Computed values

(0001) surface of β-Si₃N₄ bearing 6.0 NH₂ and 6.0 NH per square nanometer, band of the symmetric N-H stretch of NH2 bonded to Hf and Si (one mode per cell) at the reacting site after the step N-H* + Hf(NEtMe)4 → N-Hf(NEtMe)3* + HNEtMe, 1.5 nm² surface cell; PBEsol (remark: such values missed their lab check in r2SCAN+rVV10; the product may have lower forms); harmonic wavenumber: 3351 cm-1
clean Si(100)-p(2×2) with buckled dimers, band of the symmetric N-C stretch of CH3 bonded to N (mixed with the rock of CH3 bonded to N; Si-N stretch of N bonded to two C and Si; one mode per cell) at the reacting site after the step SiMe3(NMe2) → SiMe3* + NMe2*, 1.2 nm² surface cell; rev-vdW-DF2 (remark: the product may have lower forms); harmonic wavenumber: 969 cm-1
Q³ α-cristobalite SiO₂(101) surface (4.9 SiOH nm⁻²), band of the antisymmetric C-H stretch of CH3 bonded to N (the higher in wavenumber of 2 such; 3 modes per cell) at the reacting site after the step O-H* + HfCp(NMe2)3 → O-Hf(C5H5)(NMe2)2* + HNMe2, 1.6 nm² surface cell; rev-vdW-DF2 (remark: such values missed their lab check in r2SCAN+rVV10; the product may have lower forms); harmonic wavenumber (intensity-weighted mean): 3018 cm-1
hydroxyl-terminated monoclinic HfO₂(1̄11) with 2.3 terminal and 2.3 bridged OH per nm², band of the antisymmetric Hf-O stretch of O bonded to two Hf (mixed with the skeletal bend at Hf bonded to seven O; one mode per cell) at the reacting site after the step O-H* + Hf(OMe)4 → O-Hf(OMe)3* + MeOH, 1.3 nm² surface cell; PBEsol (remark: such values missed their lab check in r2SCAN+rVV10; the product may have lower forms); harmonic wavenumber: 690 cm-1
hydroxylated α-Al₂O₃(0001) surface with 15.3 bridging OH groups per nm², band of the antisymmetric Mo-F stretch of F bonded to Mo (4 modes per cell) at the reacting site before the step O-MoF5* + H2O → O-MoF4(OH)* + HF (earlier: MoF6 binds at O-H and loses F as HF), 1.4 nm² surface cell; PBEsol (remark: such values missed their lab check in r2SCAN+rVV10; less sure, as it couples to atoms that were held); harmonic wavenumber (intensity-weighted mean): 603 cm-1